1. ZrPt₆Cu in P4/mmm, #123, at p = 16 GPa: DFT-PBEsol mean density of states in a window of roughly ±0.2 eV centred on EF 0.784 states/eV per atom
2. Sc₆TeO₁₂ in R3̄, #148, at p = 12 GPa: TM median energy of optical transitions 8.530 eV
3. Hg₃Mg₅S₇Se in P3m1, #156: SevenNet-l3i5 (machine-learned potential) average volume per atom 25.0 Å^3/atom
4. C₂F₄ in P2₁/c, #14, at p = 6 GPa: PET-MAD-S 1.6+D3(BJ) (machine-learned potential) average volume per atom 9.6 Å^3/atom
5. HfTa2Pt2S10 in C2/m, +4.5% biaxial strain in the (001) plane: BEEF-vdW mean density of states in a window of roughly ±0.4 eV centred on EF 0.347 states/eV per atom
6. BaFeGeO₆ in P312, #149: rSCAN mean density of states in a window of roughly ±0.2 eV centred on EF 0.534 states/eV per atom, spin polarization near the Fermi level 78.07 %, largest single-site spin moment (m_max) 2.380 μB
7. TiCoBi in F4̄3m, #216, in the TiCoSb lattice: DFT (LDA) calculated minimum direct band gap 1.844 eV
8. Rb2ScRuO6 in Fm-3m: DFT-PBEsol mean density of states in a window of roughly ±0.2 eV centred on EF 0.407 states/eV per atom, isotropic shear modulus μ (Hill approximation) 82.71 GPa, VRH-averaged elastic modulus E 207.2 GPa, C11 261.3 GPa, C12 78.62 GPa, C44 77.41 GPa
9. Mo₃GaC₂ in P6₃/mmc, #194: DFT-PBEsol mean density of states in a window of roughly ±0.4 eV centred on EF 0.658 states/eV per atom, isotropic shear modulus μ (Hill approximation) 115.1 GPa, VRH-averaged elastic modulus E 297.5 GPa, C11 390.4 GPa, C12 170.8 GPa, C13 166.7 GPa
10. Nb2C3 in Cmcm: DFT-PBEsol formation energy per atom 0.27 eV atom⁻¹
11. W2CrSe4Te2 in P3m1, at 8 GPa: evGW0@r2SCAN calculated minimum direct band gap 0.847 eV
12. TiMnPdCd in Pmmm, #47: optB88-vdW (remark: doubtful) magnetization M 0.26 μ_B/atom